Crystal & Symmetry & System & Functional & Remark & Substitution energy [eV] \\
\hline
Al$_{5}$NiTi & P4/mmm, No. 123 & Zn replacing Ni, 1 in 4 & HSE06 & doubtful & 2.9 \\
In2Si2O7 & C2/m & Li substituting for In, 1 in 6 & PBEsol & - & 3.8 \\
L10 RhV & - & Hf replacing vanadium, 1 in 16 & r2SCAN & doubtful: it includes the strain energy of another functional's geometry & -0.8 \\
ordered Ta$_{0.25}$Nb$_{0.75}$As$_{0.5}$P$_{0.5}$ & C2, No. 5 & Pb replacing As (site 2 of 2), 1 in 8 & HSE06 & doubtful: it includes the strain energy of another functional's geometry & 3.8 \\
PtK$_{2}$ & Fm$\bar{3}$m, No. 225 & Cs replacing K, 1 in 16 & PBEsol & - & -0.2 \\
Cu$_{2}$CaO$_{3}$ & Pmmn, No. 59 & Sc replacing Ca, 1 in 8 & r2SCAN & doubtful & -1.9 \\
Te & Pm-3m & Sb substituting for Te, 1 in 64 & r2SCAN+rVV10 & doubtful & -0.1 \\
Y8AuGe5 & I-4 & As substituting for Ge (site 1 of 2), 1 in 10 & PBEsol & - & -1.2 \\
TlKS$_{3}$ & Cc, No. 9 & N replacing S (next to 2 S), 1 in 18 & LDA & doubtful: it includes the strain energy of another functional's geometry & 1.9 \\
ordered Hf$_{0.5}$Zr$_{0.5}$SnS$_{4}$ & C2/m, No. 12 & Br replacing S (next to 1 Hf, 1 Sn and 1 Zr), 1 in 32 & r2SCAN & - & -0.7 \\
Ni$_{3}$Mg$_{2}$O$_{8}$ & C2/m, No. 12 & Cl replacing O (next to 1 Mg and 2 Ni), 1 in 16 & PBEsol & doubtful & 1.2 \\
Pt$_{2}$CoW & I4/mmm, No. 139 & Zr replacing W, 1 in 9 & r2SCAN & - & -2.9 \\
SnHfS$_{2}$Te$_{2}$ & Imma, No. 74 & Bi replacing Te, 1 in 8 & PET-OMAD-S (machine-learned potential) & - & 0.7 \\
CeSi$_{2}$ & I4$_{1}$/amd, No. 141 & Al replacing Si, 1 in 20 & MS-B86bl & doubtful: it includes the strain energy of another functional's geometry & 0.1 \\
Hf2TiTaN & P4/mmm & Zr substituting for Hf, 1 in 12 & PBEsol & - & 0.0 \\
ZrLaN$_{2}$ & R$\bar{3}$m, No. 166 & Pb replacing Zr, 1 in 7 & r2SCAN+SOC & - & 6.2 \\